{"compound": "barium gold hafnium telluride (Ba2AuHfTe5)", "space_group": "Cmc2_1", "method": "r2SCAN+rVV10", "states at the Fermi level [per eV per atom]": 0.27}
{"compound": "Y-Au-Sn compound Y5Au2Sn", "space_group": "I4/mcm", "method": "r2SCAN", "states at the Fermi level [per eV per atom]": 0.99}
{"compound": "La-Sc-Zn compound LaScZn10", "space_group": "Pmmm", "method": "r2SCAN", "states at the Fermi level [per eV per atom]": 0.33}
{"compound": "Sr6Ga5", "space_group": "Immm", "method": "r2SCAN", "states at the Fermi level [per eV per atom]": 0.41}